PdPtAu2 [#187], 1:1 superlattice by r²SCAN => calculated VBM–CBM gap 0.00 eV
Bi2S3, atomically thin sheet, parallel bilayer, S-on-Bi stacking by r2SCAN+D3(BJ) => calculated VBM–CBM gap 1.19 eV